GGA-PBE gives LiMo3O4 [Cmmm] (at 20 GPa) a cell parameter a of 6.101 angstrom, a lattice parameter b of 8.903 angstrom, a cell length c of 2.665 angstrom, a theoretical density of 8.232 g/cm^3 and a mean nearest-neighbour distance of 1.909 angstrom.
GGA-PBEsol predicts that Zr4C3N [Pm-3m] has a cell parameter a of 4.643 angstrom, a theoretical density of 6.883 g/cm^3 and a mean nearest-neighbour distance of 2.322 angstrom.
PBE+U gives Co4SO7 [I-4m2] a cell parameter a of 5.804 angstrom and a cell length c of 8.174 angstrom.
r2SCAN meta-GGA predicts that CaPb2 [P63/mmc] (-2% biaxial strain in the (0001) plane) has a cell parameter a of 5.360 angstrom, a cell length c of 7.595 angstrom, a theoretical density of 7.987 g/cm^3, a mean nearest-neighbour distance of 3.260 angstrom, a d_min(Ca–first shell) of 3.495 angstrom and a longest Ca bond length in the first coordination shell of 3.798 angstrom.
GGA-PBEsol predicts that PbMgSeTe [P3m1] has a cell parameter a of 4.291 angstrom, a cell length c of 8.585 angstrom, a theoretical density of 5.313 g/cm^3, a mean nearest-neighbour distance of 2.762 angstrom, a d_min(Pb–first shell) of 3.004 angstrom and a longest Pb bond length in the first coordination shell of 3.308 angstrom.
r2SCAN meta-GGA gives Ag3CuIn4 [Pmm2] a cell parameter a of 3.142 angstrom, a lattice parameter b of 8.772 angstrom, a cell length c of 5.915 angstrom, a theoretical density of 8.621 g/cm^3, a mean nearest-neighbour distance of 2.817 angstrom and a d_min(In–first shell) of 2.755 angstrom.
GGA-PBE predicts that HfZr2VN4 [Pmm2] (+1.2% uniaxial strain along [010]) has a cell parameter a of 3.174 angstrom, a lattice parameter b of 4.570 angstrom, a cell length c of 6.319 angstrom, a theoretical density of 8.479 g/cm^3, a mean nearest-neighbour distance of 2.210 angstrom and a d_min(Hf–first shell) of 2.181 angstrom.
GGA-PBEsol predicts that GeSiO4 [C2221] (+1% uniaxial strain along [001]) has a cell parameter a of 7.037 angstrom, a lattice parameter b of 7.041 angstrom, a cell length c of 7.067 angstrom, a theoretical density of 3.124 g/cm^3, a mean nearest-neighbour distance of 1.660 angstrom and a d_min(Ge–first shell) of 1.759 angstrom.
PBE+U predicts that Ba4CoTaO8 [Cmmm] has a cell parameter a of 5.869 angstrom, a lattice parameter b of 13.16 angstrom and a cell length c of 5.853 angstrom.
r2SCAN meta-GGA predicts that SrLaCuO4 [I4mm] (+1.5% biaxial strain in the (001) plane) has a cell parameter a of 3.902 angstrom, a cell length c of 12.28 angstrom, a theoretical density of 6.292 g/cm^3, a mean nearest-neighbour distance of 2.103 angstrom, a d_min(La–first shell) of 2.340 angstrom and a longest La bond length in the first coordination shell of 2.774 angstrom.
GGA-PBE predicts that Ta2Cr3Si [P63/mmc] has a cell parameter a of 4.861 angstrom and a cell length c of 8.083 angstrom.
GGA-PBE predicts that Sc3PS7 [R3m] (at 4 GPa) has a cell parameter a of 9.343 angstrom, a cell length c of 9.614 angstrom, a theoretical density of 2.675 g/cm^3 and a mean nearest-neighbour distance of 2.242 angstrom.
r2SCAN meta-GGA gives Sn2SiGe3 [Cm] (+1.5% uniaxial strain along [010]) a cell parameter a of 15.61 angstrom, a lattice parameter b of 4.232 angstrom, a cell length c of 9.944 angstrom, a theoretical density of 5.090 g/cm^3, a mean nearest-neighbour distance of 2.507 angstrom and a d_min(Ge–first shell) of 2.387 angstrom.
GGA-PBE predicts that Ni3Pd [Fm-3m] (at 2.5 GPa) has a cell parameter a of 5.777 angstrom, a theoretical density of 9.733 g/cm^3, a mean nearest-neighbour distance of 2.501 angstrom, a d_min(Ni–first shell) of 2.501 angstrom, a longest Ni bond length in the first coordination shell of 2.501 angstrom and a (V − V0)/V0 of -1.358 %.
GGA-PBEsol gives CoPdSi2 [P21] (+1.2% uniaxial strain along [100]) a cell parameter a of 4.656 angstrom, a lattice parameter b of 4.602 angstrom, a cell length c of 4.590 angstrom, a theoretical density of 7.485 g/cm^3, a mean nearest-neighbour distance of 2.383 angstrom and a d_min(Co–first shell) of 2.350 angstrom.
GGA-PBEsol predicts that CdZnS2 [P-4m2] (+2.25% biaxial strain in the (001) plane) has a cell parameter a of 4.022 angstrom, a cell length c of 5.484 angstrom, a theoretical density of 4.528 g/cm^3, a mean nearest-neighbour distance of 2.396 angstrom, a d_min(Cd–first shell) of 2.518 angstrom and a longest Cd bond length in the first coordination shell of 2.518 angstrom.